When an O atom (bonded to 1 In, 1 Ga and 1 Zn at 1.86 to 2.02 Å) in InGaZnO4 with an amorphous structure (pristine, quenched model 2) is calculated with HSE06 on r2SCAN geometries (remark: such values missed their lab check; a learned potential made the glass), the ¹⁷O quadrupolar coupling constant C_Q is 5.34 MHz.